Computed values

HLE17 gives rhombohedral Al3In2P2As3 in R3m, no. 160 an average electron effective mass of 0.11 m_e.
r²SCAN predicts that monoclinic AgLiCsCl2I in P2_1, no. 4 has an average electron effective mass of 0.43 m_e.
r²SCAN gives monoclinic SnHfGe2O8 in P2/m, no. 10 an average electron effective mass of 0.29 m_e.
PBEsol gives monoclinic InScN2 in C2/m, no. 12 an average electron effective mass of 0.44 m_e.
r²SCAN+D3(BJ) predicts that rhombohedral Cd3ZnTe3Se in R3m, no. 160 has an average electron effective mass of 0.10 m_e.
PBEsol predicts that monoclinic GeSiS2Se2 in C2, no. 5 has an average electron effective mass of 0.59 m_e.
r²SCAN predicts that rhombohedral In3Sc4N7 in R3m, no. 160 has an average electron effective mass of 0.57 m_e.
PBEsol predicts that cubic Mg4TeSe3 in P-43m, no. 215 has an average electron effective mass of 0.21 m_e.